According to r²SCAN, Sn₂Ge₃Se₄Te (010) [Cm] (film thickness 8.2 Å) has a γ_surf of 0.23 J m-2. According to TM, LaIrSbO (101) [P4/nmm] (film thickness 7.6 Å) (remark: doubtful: it includes the strain energy of another functional's geometry) has a γ_surf of 1.19 J m-2. At the r²SCAN level, MgAu₂AgAl₂ (10-10) [P-3m1] (film thickness 7.8 Å) shows a γ_surf of 1.07 J m-2. According to MACE-MPA-0 (machine-learned potential), MgFe₆Ge₄ (10-11) [R-3m] (film thickness 8.4 Å) has a γ_surf of 1.35 J m-2. According to HSE, CaSn₂Te₃ (010) [Immm] (film thickness 9.4 Å) has a γ_surf of 0.27 J m-2. At the EAM (force field) level, Ti₂MoAl₃ (100) [Cmmm] (film thickness 8.1 Å) shows a γ_surf of 1.26 J m-2. At the PET-OMAD-S (machine-learned potential) level, Sc₅ZrRh₆ (010) [Cmmm] (film thickness 6.7 Å) shows a γ_surf of 1.59 J m-2. At the r2SCAN+D3(BJ)-ATM level, MgCu₂Zn₄ (0001) [R-3m] (film thickness 6.2 Å) shows a γ_surf of 1.35 J m-2. According to MACE-MPA-0 (machine-learned potential), the (001) surface of CrPd2Au6 [C2/m] (12.1 Å film) (remark: not the ground state) has a γ_surf of 1.00 J m-2. At the MACE-MPA-0 (machine-learned potential) level, MgPtPd₄ (010) [Cmmm] (film thickness 17.4 Å) shows a γ_surf of 1.60 J m-2. At the r²SCAN level, the (100) surface of Ta2RuPt [I4/mmm] (8.1 Å film) shows a γ_surf of 2.97 J m-2. According to HSE, TaIrZn₂ (110) [F-43m] (film thickness 10.9 Å) (remark: doubtful: it includes the strain energy of another functional's geometry) has a γ_surf of 2.05 J m-2. At the r2SCAN+SOC level, Cs₂TiClBr₅ (100) [I4mm] (film thickness 11.2 Å) (remark: doubtful: it includes the strain energy of another functional's geometry) shows a γ_surf of 0.11 J m-2. At the r²SCAN level, Ta₃Mo₂Fe (110) [P4/mmm] (film thickness 4.5 Å) (remark: doubtful) shows a γ_surf of 2.77 J m-2. At the SOGGA level, Ba₅ZnIn₂ (010) [Pbam] (film thickness 14.1 Å) (remark: doubtful: it includes the strain energy of another functional's geometry) shows a γ_surf of 0.39 J m-2. According to HSE, Ta₂VFe (110) [Fm-3m] (film thickness 8.7 Å) (remark: doubtful: it includes the strain energy of another functional's geometry) has a γ_surf of 2.85 J m-2. At the GGA-PBEsol level, Sc₂W₂C₃ (001) [C2/m] (film thickness 5.2 Å) shows a γ_surf of 2.47 J m-2. According to r2SCAN+D3(BJ)-ATM, Ag₂GeS₃ (010) [Cc] (film thickness 18.1 Å) has a γ_surf of 0.48 J m-2. According to SOGGA, Sc₄Ag₂ZnGa (11-20) [R-3m] (film thickness 4.7 Å) (remark: doubtful: it includes the strain energy of another functional's geometry) has a γ_surf of 1.43 J m-2. According to r2SCAN+rVV10, PbTe₃ (100) [P4/nmm] (film thickness 13.4 Å) (remark: doubtful: it includes the strain energy of another functional's geometry) has a γ_surf of 0.28 J m-2. According to optPBE-vdW, InGa₃Al₂N₆ (100) [C2] (film thickness 9.6 Å) (remark: doubtful: it includes the strain energy of another functional's geometry) has a γ_surf of 2.13 J m-2. At the HSE12 level, Hf₂GaN (10-10) [P6₃/mmc] (film thickness 11.0 Å) (remark: doubtful: it includes the strain energy of another functional's geometry) shows a γ_surf of 2.54 J m-2. According to AM05, TaPt (110) [Pmma] (film thickness 9.5 Å) (remark: doubtful: it includes the strain energy of another functional's geometry) has a γ_surf of 2.93 J m-2. According to GAM, ScTiSnN (11-20) [P6₃mc] (film thickness 7.9 Å) (remark: doubtful: it includes the strain energy of another functional's geometry) has a γ_surf of 1.53 J m-2.